Simulation summary

monoclinic Ir1 Ni2 Pt1 Si4 (No. 6) by TPSS -> density of states within about 0.2 eV of the Fermi energy 0.236 states/eV per atom
half-Heusler ScPtSb (F-43m) by PBE0 -> computed minimum direct band gap 2.185 eV